{"compound": "Pd3AgHg3", "space_group": "C2/m", "method": "PET-MAD-S 1.6 (machine-learned potential)", "Voigt–Reuss–Hill shear modulus [GPa]": 24.05, "VRH-averaged elastic modulus E [GPa]": 67.47, "highest zone-center phonon frequency of the computed cell [cm⁻¹]": 164.5, "VRH Poisson's ratio": 0.403, "vL (polycrystal) [km s⁻¹]": 3.264, "polycrystalline shear wave velocity [km s⁻¹]": 1.316}